DFT results

Task: estimate the r2SCAN result for Hf4CN2 (P1) (P1 order with 25% unlike pairs).
Answer: ΔH$_f$ -1.42 eV per atom

Q: What does MACE-MPA-0 (machine-learned potential) give for CoRuNiSi6 (P3m1)?
A: The ΔH$_f$ is -0.39 eV per atom.

Q: What does HSE06 give for AgAuTa$_{16}$ (C2/m, #12) (remark: doubtful: it includes the strain energy of another functional's geometry)?
A: The ΔH$_f$ is -0.01 eV per atom.

Q: What does TM give for Ga$_4$Mn (Im-3m, #229) (remark: doubtful: it includes the strain energy of another functional's geometry)?
A: The ΔH$_f$ is -0.18 eV per atom.